Calculated properties

- monoclinic hafnium dioxide, O-site vacancy paired with Nb on the Hf site, on the O site with 3 Hf neighbours at a mean 2.08 Å, net spin 1 μB at charge +2 and 0 μB at charge +1: r²SCAN + one-dimensional multiphonon theory with HSE06 coupling (remark: other routes probably dominate; depends on where the coupling is taken; such values missed their lab check badly, and real capture can be far faster) direct multiphonon electron capture cross-section at room temperature, charge state +2 7.1e-16 cm²
- 4H-carborundum, Si self-interstitial, net spin 1 μB at charge +3 and 0 μB at charge +2: r²SCAN + one-dimensional multiphonon theory with HSE06 coupling (remark: one charge is never the lowest (negative U); other routes probably dominate; such values missed their lab check badly, and real capture can be far faster) direct multiphonon electron capture cross-section at room temperature, charge state +3 5.3e-24 cm²
- wurtzite GaN (P63mc), N on Ga's site, net spin 1 μB at charge +3 and 0 μB at charge +2: HISS + one-dimensional multiphonon theory with HSE06 coupling (remark: the repulsion is overstated; such values missed their lab check badly, and real capture can be far faster) direct MPE hole capture cross section at room temperature (initial charge +2) 1.2e-18 cm²
- indium gallium zinc oxide (InGaZnO4) (P2/m), O self-interstitial paired with the H interstitial, with its cations ordered, net spin 1 μB at charge 0 and 0 μB at charge -1: HISS + one-dimensional multiphonon theory with HSE06 coupling (remark: one charge is never the lowest (negative U); the carrier changes its orbital on the way; one vibration describes it poorly; from an extrapolated curve; near or past the s-wave limit, so it only shows fast capture; such values missed their lab check badly, and real capture can be far faster) direct MPE hole capture cross section at room temperature (initial charge -1) 8.9e-13 cm²
- beta-trisilicon tetranitride, Ge on the N site, on the N site with 3 Si neighbours at a mean 1.73 Å, net spin 1 μB at charge 0 and 0 μB at charge -1, in a metastable form at charge -1: r²SCAN + one-dimensional multiphonon theory with HSE06 coupling (remark: one charge is never the lowest (negative U); depends on where the coupling is taken; such values missed their lab check badly, and real capture can be far faster) direct multiphonon electron capture cross-section at room temperature, charge state 0 2.2e-18 cm²
- elemental silicon (Si), Mn interstitial, net spin 4 μB at charge +1 and 3 μB at charge 0: DD-r²SCAN + one-dimensional multiphonon theory with HSE06 coupling (remark: from an extrapolated curve; near or past the s-wave limit, so it only shows fast capture; such values missed their lab check badly, and real capture can be far faster) direct multiphonon electron capture cross-section at room temperature, charge state +1 2.5e-15 cm²